r2SCAN gives tetragonal barium lead cadmium fluoride BaPbCd2F8 (I-4m2) an average Bader charge of Ba of 1.71 e, an average Bader charge of Pb of 1.62 e, an average Bader charge of Cd of 1.53 e and an average Bader charge of F of -0.80 e. r2SCAN predicts that hexagonal Co-Sn compound CoSn8 (P-62m) has an average Bader charge of Co of -0.50 e and an average Bader charge of Sn of 0.06 e.